Simulation summary

Task: estimate the DFT-r2SCAN result for an O atom (bonded to 2 Ga; to 1 In and 2 Ga without the defect; 3.71 Å from the defect) at an O vacancy holding two H (charge 0; as two H on metals; the missing O was bonded to 2 In and 1 Ga; nearest metals Ga at 1.9 Å, Ga at 2.7 Å, In at 2.9 Å, Ga at 3.2 Å and In at 3.3 Å) in amorphous indium gallium oxide with an atomic In:Ga ratio of 1:2 (remark: such values missed their lab check; a learned potential made the glass).
Answer: quadrupole coupling C_Q of ¹⁷O 3.95 MHz and field-gradient asymmetry η 0.83

Task: estimate the HSE06 on r²SCAN geometries result for an O atom (bonded to 3 In and 1 Ga; 3.77 Å from the defect) at an O vacancy (charge 0; the missing O was bonded to 3 In and 1 Ga; nearest metals In at 2.0 Å, In at 2.1 Å, In at 2.1 Å, Ga at 2.3 Å and Ga at 4.0 Å) in amorphous indium gallium oxide with an atomic In:Ga ratio of 2:1 (remark: such values missed their lab check; a learned potential made the glass; it may ionize in a larger cell).
Answer: quadrupole coupling C_Q of ¹⁷O 3.01 MHz

Task: estimate the HSE06 on r²SCAN geometries result for an O atom (bonded to 1 In and 3 Ga at 1.89 to 2.21 Å) in a-In–Ga–Zn–O with cation ratio In:Ga:Zn = 1:4:1 (quenched structure 8, no defects) (remark: such values missed their lab check; a learned potential made the glass).
Answer: quadrupole coupling C_Q of ¹⁷O -2.16 MHz

Task: estimate the HSE06 on r²SCAN geometries result for an O atom (bonded to 3 Ga; 2.53 Å from the defect) at an O vacancy with one H 2.5 Å away (charge -1; as H on metal; the missing O was bonded to 3 Ga; the metals nearest to the vacant site are Ga at 1.1 Å, Ga at 1.6 Å, Ga at 2.5 Å, Ga at 3.1 Å and Ga at 3.4 Å) in amorphous Ga2O3 (remark: such values missed their lab check; a learned potential made the glass; metals trap two of the electrons).
Answer: quadrupole coupling C_Q of ¹⁷O 5.67 MHz

Task: estimate the HSE06 on r²SCAN geometries result for an O atom (bonded to 4 In at 2.10 to 2.46 Å) in amorphous indium gallium oxide with an atomic In:Ga ratio of 3:1 (quenched structure 5, no defects) (remark: such values missed their lab check; a learned potential made the glass).
Answer: quadrupole coupling C_Q of ¹⁷O -2.27 MHz

Q: What does LAK on r²SCAN geometries give for an O atom (bonded to 2 In and 3 Zn; to 1 In and 3 Zn without the defect; 2.98 Å from the defect) at an O vacancy (charge 0; the missing O was bonded to 4 Zn; nearest metals Zn at 1.5 Å, Zn at 1.6 Å, Zn at 1.7 Å, Zn at 2.9 Å and Zn at 3.2 Å) in a-In–Ga–Zn–O with cation ratio In:Ga:Zn = 5:1:6 (remark: such values missed their lab check; a learned potential made the glass)?
A: The quadrupole coupling C_Q of ¹⁷O is -2.68 MHz.

Task: estimate the LAK on r²SCAN geometries result for an O atom (bonded to 2 Ga and 1 Zn; 1.60 Å from the defect) at interstitial H (charge +1; as a hydroxyl; nearest metals Ga at 2.4 Å, Ga at 2.5 Å, Ga at 2.5 Å, Zn at 3.0 Å and Ga at 3.1 Å) in amorphous Ga-Zn oxide (Ga:Zn = 5:1) (remark: such values missed their lab check; a learned potential made the glass).
Answer: quadrupole coupling C_Q of ¹⁷O 2.38 MHz

Task: estimate the DFT-r2SCAN result for an O atom (bonded to 2 Ga and 1 Zn at 1.84 to 1.92 Å) in amorphous gallium zinc oxide with an atomic Ga:Zn ratio of 2:1 (quenched structure 8, no defects) (remark: such values missed their lab check; a learned potential made the glass).
Answer: quadrupole coupling C_Q of ¹⁷O 5.61 MHz and field-gradient asymmetry η 0.20

Q: What does DFT-r2SCAN give for an O atom (bonded to 2 In and 1 Ga; 3.62 Å from the defect) at interstitial H (charge -1; as a hydroxyl; nearest metals Zn at 2.4 Å, In at 2.7 Å, In at 3.1 Å, Ga at 3.1 Å and Ga at 3.2 Å) in a-In–Ga–Zn–O with cation ratio In:Ga:Zn = 4:1:1 (remark: such values missed their lab check; a learned potential made the glass; it may ionize in a larger cell; metals trap two of the electrons, and in HSE06 such forms are almost never as stable as charge +1; includes a lasting rearrangement of the glass)?
A: The quadrupole coupling C_Q of ¹⁷O is 4.33 MHz and the field-gradient asymmetry η is 0.26.

Task: estimate the HSE06 on r²SCAN geometries result for an O atom (bonded to 2 In and 1 Ga; 2.99 Å from the defect) at an O vacancy (charge 0; the missing O was bonded to 3 Ga; nearest metals Ga at 1.4 Å, Ga at 1.9 Å, Ga at 2.3 Å, In at 3.4 Å and Ga at 3.7 Å) in amorphous In-Ga oxide (In:Ga = 1:1) (remark: such values missed their lab check; a learned potential made the glass).
Answer: quadrupole coupling C_Q of ¹⁷O 4.89 MHz

Q: What does DFT-r2SCAN give for an O atom (bonded to 1 Ga and 2 Zn; 3.82 Å from the defect) at an O vacancy (charge +2; the missing O was bonded to 2 Ga and 1 Zn; nearest metals Ga at 2.0 Å, Ga at 2.1 Å, Zn at 2.5 Å, Ga at 3.3 Å and Ga at 3.4 Å) in amorphous gallium zinc oxide with an atomic Ga:Zn ratio of 1:1 (remark: such values missed their lab check; a learned potential made the glass)?
A: The quadrupole coupling C_Q of ¹⁷O is 4.84 MHz and the field-gradient asymmetry η is 0.37.

Q: What does DFT-r2SCAN give for an O atom (bonded to 2 In and 2 Zn; 3.20 Å from the defect) at two interstitial H from a split H2 (charge 0; as one H on metal and a hydroxyl; the metals nearest to either H are Zn at 1.8 Å, In at 2.0 Å, Zn at 2.5 Å, In at 2.6 Å and In at 2.6 Å) in amorphous indium zinc oxide with an atomic In:Zn ratio of 2:1 (remark: such values missed their lab check; a learned potential made the glass)?
A: The quadrupole coupling C_Q of ¹⁷O is 1.89 MHz and the field-gradient asymmetry η is 0.35.

Q: What does DFT-r2SCAN give for an O atom (bonded to 2 In and 2 Zn at 1.94 to 2.23 Å) in amorphous In-Ga-Zn oxide (In:Ga:Zn = 1:3:2) (defect-free, quenched sample 8) (remark: such values missed their lab check; a learned potential made the glass)?
A: The quadrupole coupling C_Q of ¹⁷O is -1.64 MHz and the field-gradient asymmetry η is 0.54.

Task: estimate the DFT-r2SCAN result for an O atom (bonded to 2 In and 1 Zn; to 2 In and 2 Zn without the defect; 2.94 Å from the defect) at interstitial H (charge -1; as a hydroxyl; nearest metals Zn at 2.5 Å, Zn at 2.5 Å, In at 2.7 Å, In at 2.9 Å and Zn at 3.0 Å) in amorphous indium zinc oxide with an atomic In:Zn ratio of 1:2 (remark: such values missed their lab check; a learned potential made the glass; it may ionize in a larger cell; metals trap two of the electrons, and in HSE06 such forms are almost never as stable as charge +1; includes a lasting rearrangement of the glass).
Answer: quadrupole coupling C_Q of ¹⁷O 3.58 MHz and field-gradient asymmetry η 0.45

Task: estimate the LAK on r²SCAN geometries result for an O atom (bonded to 3 Ga; 2.58 Å from the defect) at interstitial H (charge -1; as H on metal; nearest metals Ga at 1.6 Å, Ga at 1.7 Å, Ga at 2.7 Å, Ga at 3.1 Å and Ga at 3.1 Å) in amorphous In-Ga oxide (In:Ga = 1:5) (remark: such values missed their lab check; a learned potential made the glass; usually not the lowest form at this charge).
Answer: quadrupole coupling C_Q of ¹⁷O 4.03 MHz

Task: estimate the DFT-r2SCAN result for an O atom (bonded to 1 In, 1 Ga and 2 Zn; 2.78 Å from the defect) at an O vacancy with one H 2.7 Å away (charge -1; as H on metal; the missing O was bonded to 1 In and 3 Zn; the metals nearest to the vacant site are In at 1.4 Å, Zn at 2.2 Å, Zn at 2.4 Å, Zn at 3.0 Å and In at 3.2 Å) in amorphous InGaZnO4 (remark: such values missed their lab check; a learned potential made the glass; metals trap two of the electrons, and in HSE06 such forms are almost never as stable as charge +1; includes a lasting rearrangement of the glass).
Answer: quadrupole coupling C_Q of ¹⁷O 3.69 MHz and field-gradient asymmetry η 0.60

Task: estimate the DFT-r2SCAN result for an O atom (bonded to 3 In and 1 Zn; 2.88 Å from the defect) at interstitial H (charge -1; as H on metal; nearest metals Zn at 1.6 Å, In at 1.9 Å, Zn at 2.4 Å, Zn at 3.1 Å and Zn at 3.4 Å) in amorphous In-Zn oxide (In:Zn = 1:3) (remark: such values missed their lab check; a learned potential made the glass; usually not the lowest form at this charge).
Answer: quadrupole coupling C_Q of ¹⁷O 2.10 MHz and field-gradient asymmetry η 0.85

Q: What does HSE06 on r²SCAN geometries give for an O atom (bonded to 1 In, 1 Ga and 2 Zn; 2.86 Å from the defect) at an O vacancy holding one H (charge -1; as H on metal; the missing O was bonded to 1 In, 1 Ga and 1 Zn; nearest metals Zn at 1.7 Å, Ga at 1.7 Å, In at 2.3 Å, In at 2.8 Å and Zn at 3.2 Å) in amorphous In-Ga-Zn oxide (In:Ga:Zn = 2:1:3) (remark: such values missed their lab check; a learned potential made the glass; it may ionize in a larger cell; metals trap two of the electrons, and in HSE06 such forms are almost never as stable as charge +1; the sign means little, as η is near 1)?
A: The quadrupole coupling C_Q of ¹⁷O is 1.67 MHz.

Q: What does LAK on r²SCAN geometries give for an O atom (bonded to 4 In; 2.74 Å from the defect) at an O vacancy with one H 3.8 Å away (charge -1; as H on metal; the missing O was bonded to 3 In; the metals nearest to the vacant site are In at 1.8 Å, In at 1.9 Å, In at 2.2 Å, In at 3.5 Å and In at 3.5 Å) in amorphous In2O3 (remark: such values missed their lab check; a learned potential made the glass; it may ionize in a larger cell; metals trap two of the electrons, and in HSE06 such forms are almost never as stable as charge +1)?
A: The quadrupole coupling C_Q of ¹⁷O is -2.50 MHz.

Q: What does LAK on r²SCAN geometries give for an O atom (bonded to 2 Ga and 1 Zn; 2.64 Å from the defect) at an O vacancy holding one H (charge +1; as H on metal; the missing O was bonded to 1 Ga and 3 Zn; nearest metals Ga at 1.8 Å, Zn at 2.1 Å, Zn at 2.4 Å, Zn at 2.5 Å and In at 3.2 Å) in amorphous In-Ga-Zn oxide (In:Ga:Zn = 3:2:1) (remark: such values missed their lab check; a learned potential made the glass)?
A: The quadrupole coupling C_Q of ¹⁷O is 4.87 MHz.

Task: estimate the LAK on r²SCAN geometries result for an O atom (bonded to 2 Ga and 1 Zn; 3.69 Å from the defect) at an O vacancy holding one H (charge -1; as H on metal; the missing O was bonded to 4 Zn; nearest metals Zn at 1.8 Å, Zn at 1.8 Å, Zn at 2.0 Å, Zn at 2.2 Å and Ga at 3.1 Å) in amorphous gallium zinc oxide with an atomic Ga:Zn ratio of 1:2 (remark: such values missed their lab check; a learned potential made the glass; it may ionize in a larger cell; metals trap two of the electrons, and in HSE06 such forms are almost never as stable as charge +1).
Answer: quadrupole coupling C_Q of ¹⁷O 4.77 MHz

Q: What does DFT-r2SCAN give for an O atom (bonded to 3 Ga; 2.35 Å from the defect) at an O vacancy (charge +2; the missing O was bonded to 2 Ga and 1 Zn; nearest metals Ga at 2.0 Å, Zn at 2.1 Å, Zn at 2.7 Å, Ga at 3.2 Å and Ga at 3.2 Å) in a-In–Ga–Zn–O with cation ratio In:Ga:Zn = 2:3:1 (remark: such values missed their lab check; a learned potential made the glass; includes a lasting rearrangement of the glass)?
A: The quadrupole coupling C_Q of ¹⁷O is 6.20 MHz and the field-gradient asymmetry η is 0.24.

Task: estimate the DFT-r2SCAN result for an O atom (bonded to 3 In at 2.05 to 2.09 Å) in amorphous In-Ga-Zn oxide (In:Ga:Zn = 3:1:1) (defect-free, quenched sample 5) (remark: such values missed their lab check; a learned potential made the glass).
Answer: quadrupole coupling C_Q of ¹⁷O 4.86 MHz and field-gradient asymmetry η 0.52

Task: estimate the DFT-r2SCAN result for an O atom (bonded to 1 In, 1 Ga and 1 Zn; 2.95 Å from the defect) at an O vacancy (charge +2; the missing O was bonded to 2 In, 1 Ga and 1 Zn; nearest metals In at 2.3 Å, Zn at 2.5 Å, Ga at 2.8 Å, In at 2.8 Å and Ga at 3.0 Å) in amorphous In-Ga-Zn oxide (In:Ga:Zn = 1:1:2) (remark: such values missed their lab check; a learned potential made the glass).
Answer: quadrupole coupling C_Q of ¹⁷O 4.44 MHz and field-gradient asymmetry η 0.14

Task: estimate the DFT-r2SCAN result for an O atom (bonded to 1 In, 1 Ga and 1 Zn; 2.88 Å from the defect) at an O vacancy (charge +2; the missing O was bonded to 1 Ga and 3 Zn; nearest metals Zn at 2.0 Å, Zn at 2.1 Å, Zn at 2.1 Å, Ga at 2.5 Å and Zn at 3.2 Å) in amorphous In-Ga-Zn oxide (In:Ga:Zn = 1:3:6) (remark: such values missed their lab check; a learned potential made the glass).
Answer: quadrupole coupling C_Q of ¹⁷O 4.99 MHz and field-gradient asymmetry η 0.34

Task: estimate the LAK on r²SCAN geometries result for an O atom (bonded to 3 In; 3.10 Å from the defect) at two interstitial H from a split H2 (charge 0; as one H on metal and a hydroxyl; the metals nearest to either H are In at 1.8 Å, Zn at 2.3 Å, In at 2.6 Å, In at 2.8 Å and In at 3.2 Å) in amorphous In-Zn oxide (In:Zn = 5:1) (remark: such values missed their lab check; a learned potential made the glass).
Answer: quadrupole coupling C_Q of ¹⁷O 4.83 MHz

Q: What does HSE06 on r²SCAN geometries give for an O atom (of a hydroxyl; neighbours Zn at 1.98 Å (which has 4 O), Zn at 1.98 Å (4 O), Zn at 2.15 Å (5 O); H at 0.972 Å; 0.97 Å from the defect) at interstitial H (charge -1; as a hydroxyl; nearest metals Zn at 2.4 Å, Zn at 2.5 Å, Zn at 2.5 Å, Zn at 2.8 Å and Zn at 3.1 Å) in amorphous gallium zinc oxide with an atomic Ga:Zn ratio of 1:5 (remark: such values missed their lab check; a learned potential made the glass; it may ionize in a larger cell; metals trap two of the electrons, and in HSE06 such forms are almost never as stable as charge +1)?
A: The quadrupole coupling C_Q of ¹⁷O is -6.30 MHz and the field-gradient asymmetry η is 0.30.

Task: estimate the HSE06 on r²SCAN geometries result for an O atom (bonded to 3 In and 1 Zn at 2.14 to 2.19 Å) in a-In–Ga–Zn–O with cation ratio In:Ga:Zn = 5:1:3 (quenched structure 6, no defects) (remark: such values missed their lab check; a learned potential made the glass).
Answer: quadrupole coupling C_Q of ¹⁷O -2.81 MHz

Task: estimate the HSE06 on r²SCAN geometries result for an O atom (neighbours In at 2.06 Å (which has 5 O), In at 2.09 Å (6 O), In at 2.09 Å (6 O); 2.95 Å from the defect) at an O vacancy (charge 0; the missing O was bonded to 4 In; nearest metals In at 1.7 Å, In at 2.0 Å, In at 2.5 Å, In at 2.9 Å and Zn at 3.7 Å) in a-In–Ga–Zn–O with cation ratio In:Ga:Zn = 10:1:1 (remark: such values missed their lab check; a learned potential made the glass).
Answer: quadrupole coupling C_Q of ¹⁷O 5.21 MHz and field-gradient asymmetry η 0.71

Q: What does LAK on r²SCAN geometries give for an O atom (bonded to 2 In and 1 Ga; 2.50 Å from the defect) at interstitial H (charge +1; as a hydroxyl; nearest metals Zn at 2.3 Å, In at 2.4 Å, Ga at 2.6 Å, In at 2.6 Å and Ga at 2.8 Å) in amorphous In-Ga-Zn oxide (In:Ga:Zn = 1:2:1) (remark: such values missed their lab check; a learned potential made the glass)?
A: The quadrupole coupling C_Q of ¹⁷O is 5.43 MHz.